ZnVO2 (space group R-3m) / r²SCAN / net magnetization: 0.00 μB/atom